When a recoiling P atom in InP (F-43m) (bonded to 4 In, 144-atom cell at 0 K, kicked along [-0.2 -1 -0.57], 29° from pointing at a bonded neighbour, on a line that passes 1.2 Å from the In atom 2.2 Å ahead, one trajectory after a recoil of 14.3 eV) is calculated with r²SCAN molecular dynamics, the distance of the struck atom from its site (at 3.59 fs) is 0.34 Å, the distance of the struck atom from its site (at 6.06 fs) is 0.56 Å, the distance of the struck atom from its site (at 8.69 fs) is 0.78 Å, the distance of the struck atom from its site (at 11.67 fs) is 0.99 Å, the distance of the struck atom from its site (at 17.19 fs) is 1.28 Å and the distance of the struck atom from its site (at 26.14 fs) is 1.65 Å.
We ran r²SCAN molecular dynamics on the N recoil in disilicon dinitride oxide (Si2N2O) (sinoite structure with c < b < a, coordination 3 Si, 200-atom supercell at 0 K, recoil ≈3° away from [010], 26° from the nearest bond vector, path missing the N atom 2.8 Å ahead by 0.6 Å, one trajectory with a 27.1 eV recoil) and found that its distance of the struck atom from its site (at 2.33 fs) is 0.44 Å, its distance of the struck atom from its site (at 3.51 fs) is 0.63 Å, its distance of the struck atom from its site (at 5.45 fs) is 0.86 Å, its distance of the struck atom from its site (at 8.03 fs) is 1.05 Å, its distance of the struck atom from its site (at 11.82 fs) is 1.31 Å and its distance of the struck atom from its site (at 17.12 fs) is 1.60 Å.
When the As recoil in InGaAs2 (single 11.9 eV PKA trajectory in CuAu-ordered zinc blende, 144-atom cell, T = 0 K, struck atom bonded to 2 Ga and 2 In, kick [0.53 -1 -0.79] at 57° from the nearest bond, line passing 1.5 Å from the In atom 4.7 Å ahead) is calculated with r²SCAN molecular dynamics, the distance of the struck atom from its site (at 675.87 fs) is 5.42 Å.